{"compound": "gaseous Al(C2H5)3", "method": "RPBE//r2SCAN+rVV10", "remark": "only r2SCAN+rVV10 has a lab check's verdict", "dimerisation energy (per dimer, negative if bound) [eV]": -0.08}
{"compound": "gaseous GaFBr2", "method": "HSE06-D3(BJ)//r2SCAN+rVV10", "remark": "only r2SCAN+rVV10 has a lab check's verdict", "dimerisation energy (per dimer, negative if bound) [eV]": -1.55}
{"compound": "gaseous InBr3", "method": "RPBE//r2SCAN+rVV10", "remark": "only r2SCAN+rVV10 has a lab check's verdict", "dimerisation energy (per dimer, negative if bound) [eV]": -0.63}